{"compound": "Na₄AgCl₅", "space_group": "Immm, No. 71", "method": "PBE+D3(BJ)", "remark": "doubtful: it includes the strain energy of another functional's geometry", "formation energy per atom [eV/atom]": -1.67}
{"compound": "Cd₂HgS₂Te", "space_group": "P3m1, No. 156", "method": "PET-OMAD-S (machine-learned potential)", "formation energy per atom [eV/atom]": -0.41}
{"compound": "I-gold(I) bromide", "method": "PET-MAD-S 1.6+D3(BJ) (machine-learned potential)", "formation energy per atom [eV/atom]": -0.23, "experiment": "AuBr (phase not stated): formation enthalpy -14 kJ/mol, or -0.0726 eV/atom (298 K)"}
{"compound": "In₂Ga₃As₄Sb", "space_group": "Cm, No. 8", "method": "DFT (PBEsol)", "formation energy per atom [eV/atom]": -0.22}
{"compound": "Hf₂ZrSTeSe₄", "space_group": "Cm, No. 8", "method": "optB88-vdW", "remark": "doubtful: it includes the strain energy of another functional's geometry", "formation energy per atom [eV/atom]": -1.43}
{"compound": "SnGe₂Sb₆S₃Te₉", "space_group": "Cm, No. 8", "method": "optB88-vdW", "remark": "doubtful: it includes the strain energy of another functional's geometry", "formation energy per atom [eV/atom]": -0.21}
{"compound": "ordered Hf₀.₄Ti₀.₆N", "space_group": "Immm, No. 71", "method": "PET-OMAD-S (machine-learned potential)", "formation energy per atom [eV/atom]": -1.93}
{"compound": "NaO", "space_group": "P-62m", "method": "DFT (r2SCAN)", "formation energy per atom [eV/atom]": -1.20, "experiment": "formation enthalpy -510.9 kJ/mol for Na2O2 (298 K)"}
{"compound": "TaNb₅N₆", "space_group": "P6̄2m, No. 189", "method": "DFT (r2SCAN)", "formation energy per atom [eV/atom]": -1.34}
{"compound": "Ca₂PI", "space_group": "R3̄m, No. 166", "method": "DFT (r2SCAN)", "formation energy per atom [eV/atom]": -1.69}
{"compound": "Si3C2Sn", "space_group": "Cmc21", "method": "MACE-MPA-0 (machine-learned potential)", "formation energy per atom [eV/atom]": 0.28}
{"compound": "ilmenite-type magnesium titanate", "method": "MACE-MPA-0 (machine-learned potential)", "formation energy per atom [eV/atom]": -3.12, "experiment": "formation enthalpy -1573 kJ/mol (geikielite, rhombohedral, 298 K)"}
{"compound": "CuPt-ordered Ga2PAs", "space_group": "R3m", "method": "DFT (PBEsol)", "remark": "doubtful: it includes the strain energy of another functional's geometry", "formation energy per atom [eV/atom]": -0.32}
{"compound": "SnSSe", "space_group": "Cm, No. 8", "system": "freestanding sheet, 1 layer thick", "method": "PET-OMat-S+D3(BJ) (machine-learned potential)", "formation energy per atom [eV/atom]": -0.37}
{"compound": "Mo₂V₂Se₃Te₅", "space_group": "Pm, No. 6", "system": "freestanding sheet, 1 layer thick", "method": "PET-OMat-S (machine-learned potential)", "remark": "doubtful: it includes the strain energy of another functional's geometry", "formation energy per atom [eV/atom]": -0.37}
{"compound": "GeHfSiO₆", "space_group": "P2, No. 3", "method": "MACE-MPA-0 (machine-learned potential)", "formation energy per atom [eV/atom]": -2.72}
{"compound": "tetradymite-type Bi₂Se₂Te", "method": "PBEsol+D3", "remark": "doubtful: it includes the strain energy of another functional's geometry", "formation energy per atom [eV/atom]": -0.29, "experiment": "formation enthalpy -128 kJ/mol"}
{"compound": "PtPdSi", "space_group": "C2/m, No. 12", "method": "optB88-vdW", "remark": "doubtful: it includes the strain energy of another functional's geometry", "formation energy per atom [eV/atom]": -0.53}
{"compound": "cuprous oxide", "space_group": "Pn3̄m, No. 224", "method": "PBEsol+D3", "formation energy per atom [eV/atom]": -0.25, "experiment": "formation enthalpy -171 kJ/mol (cubic)"}
{"compound": "W₂Mo₂S₅Te₃", "space_group": "Cm, No. 8", "method": "DFT (PBE)", "remark": "doubtful: it includes the strain energy of another functional's geometry", "formation energy per atom [eV/atom]": -0.58}
{"compound": "BiSbSTe₂", "space_group": "R3m, No. 160", "system": "freestanding sheet, 1 layer thick", "method": "DFT (LDA)", "formation energy per atom [eV/atom]": -0.14}
{"compound": "SbP₂", "space_group": "P2₁/m, No. 11", "method": "PBE+D3(BJ)", "formation energy per atom [eV/atom]": 0.14}
{"compound": "YTaBr₇Cl", "space_group": "P1, No. 1", "method": "DFT (LDA)", "remark": "doubtful: it includes the strain energy of another functional's geometry", "formation energy per atom [eV/atom]": -1.68}
{"compound": "Al₃PAsSb", "space_group": "Cm, No. 8", "method": "DFT (PBEsol)", "formation energy per atom [eV/atom]": -0.35}